First-principles data

r2SCAN gives the point defect N_i in molybdenum silicide Mo3Si in #223 (P_NH3 = P_H2 = 1 bar, solid solution only, compounds not considered) (remark: not checked against measurements) a log10 of the solubility in N atoms per host atom (100 °C) of -39.0, a log10 of the solubility in N atoms per host atom (400 °C) of -20.8 and a log10 of the solubility in N atoms per host atom (800 °C) of -12.1.